Calculated properties

Lu2S3 (Pnma, No. 62), +1% uniaxial strain along [001]; HSE; computed smallest direct gap 1.554 eV
Ga2Al3BAs6 (Cm, No. 8); HSE; computed smallest direct gap 1.319 eV
beta-BeO, +2% biaxial strain in the (100) plane; mBEEF; computed smallest direct gap 8.148 eV [experiment: unstrained BeO (P63mc): band gap = 10.6 eV]
Al5InP2As4 (P3m1), +1% uniaxial strain along [1-100]; r²SCAN; computed smallest direct gap 1.689 eV